First-principles data

Calculations on monoclinic TaON(100) contacted by AlB2-type YSi2(10-11) with r2SCAN+rVV10 with HSE06 band edges (remark: this method failed a lab check: a barrier's change between two metals on one substrate) yield an electron Schottky barrier of 0.306 eV and a hole Schottky barrier of 2.77 eV.
Calculations on triclinic HfZrO4(001) [baddeleyite (001)] on rhombohedral Bi2Te2S(0001) with r2SCAN+rVV10 yield an ideal work of separation of 0.328 J/m2, a shortest interatomic distance across the interface of 3.05 Å and an interface dipole potential of 0.345 eV.
With r2SCAN+rVV10, we obtain for WC-type MoP(10-10) on orthorhombic NiSi(001), fit 2 an ideal work of separation of 2.70 J/m2, a shortest interatomic distance across the interface of 2.22 Å and a junction contact potential of 0.876 eV.
Calculations on tetragonal Si3Ge(210) [diamond structure (310)] contacted by fcc Au(111), fit 2 with r2SCAN+rVV10 with HSE06 band edges (remark: this method failed a lab check: a barrier's change between two metals on one substrate) yield an electron Schottky barrier of 0.604 eV and a hole Schottky barrier of 0.221 eV.
Calculations on rhombohedral Ti2O3(01-12) on cubic ZnSe(110) with r2SCAN+rVV10 yield a shortest interatomic distance across the interface of 2.04 Å and an interface dipole potential of -0.833 eV.
Calculations on P-3m1 Sc2C(0001) on P-1 Ca2V2O7(001) with r2SCAN+rVV10 (remark: this method failed a lab check: work of separation) yield an ideal work of separation of 3.19 J/m2.
Calculations on monoclinic HfSe3(001) on SiC(110) (F-43m) with r2SCAN+rVV10 yield an ideal work of separation of 0.378 J/m2, a shortest interatomic distance across the interface of 2.54 Å and an interface dipole potential of -0.777 eV.
With r2SCAN+rVV10, we obtain for fcc Al(110) on 1T-PdTe2(0001), fit 2 an ideal work of separation of 1.10 J/m2, a shortest interatomic distance across the interface of 2.64 Å and a junction contact potential of -0.582 eV.